Simulation summary

* AlGaS3 (Cc): r2SCAN density 2.922 g/cm^3, mean NN distance 2.231 Å, a 11.26 Å, length of lattice vector b 6.453 Å, c 7.063 Å, ∠(a, c) of the conventional cell 121.3 degrees
* In2TaNbO8 (P2), (010) biaxial strain, ε = +0.75%: r2SCAN volume 12.2 A^3/atom
* ZrGaGe2 (I4/mmm): r2SCAN density 7.151 g/cm^3, mean NN distance 2.849 Å, a 4.030 Å, c 8.758 Å, mean bond length between the Ge site and its 12 nearest neighbours 2.933 Å
* Hg4S3Se (Pmn21): LDA computed E_gap 0.00 eV
* Na2Li2SSe (P4mm): HSE06 computed E_gap 3.74 eV
* ErPtBi (F-43m), +2% equibiaxial strain in (001), other strain components zero: r2SCAN (remark: doubtful: the differences between the cells may be largely numerical noise or rounding) average DOS within approximately ±0.2 eV of the Fermi level 2.253 states/eV per atom, Fermi-surface average of vF 0.414 10⁵ m/s, DOS spin polarization near EF -95.58 %
* Nb2CoAl8 (P4/mmm): OFR2 formation energy -0.35 eV per atom
* Rb2CaF4 (I4/mmm): AK13 average high-frequency dielectric constant 1.896, directionally averaged long-wavelength refractive index 1.377, Δn (ne − no) 0.011